{"formula": "SiO2", "sg": "P6322", "lab value": "SiO2 (amorphous): refractive index = 1.458 (fibre core); SiO2 (phase not stated): electronic permittivity = 2.37; SiO2 (quartz, P3121): size of the birefringence = 0.009 (approximate value)", "xc": "r²SCAN", "ε_∞ (isotropic average)": 2.088, "long-wavelength refractive index n_∞ averaged over polarisation directions": 1.445, "optical birefringence (extraordinary minus ordinary)": 0.004}
{"formula": "GaAl₂B₂P₅", "sg": "#44", "xc": "PBEsol", "lowest zone-center optical phonon frequency (negative if imaginary) [cm^-1]": 88.08, "directionally averaged lattice thermal conductivity κ_L at room temperature [W m⁻¹ K⁻¹]": 31.64, "average lattice thermal conductivity of the isotopically pure crystal at room temperature [W m⁻¹ K⁻¹]": 32.51}